crystal & case & method & remark & ΔE for moving the solute from an interstitial site in bulk HfO$_2$ to the segregation site (negative = downhill) [eV] \\
\hline
interstitial H at the (101) twin boundary in monoclinic HfO2 & most stable interstitial site, charge -1, one solute atom per 0.82 nm² & r²SCAN & not checked against measurements; no finite-size charge correction & -0.41 \\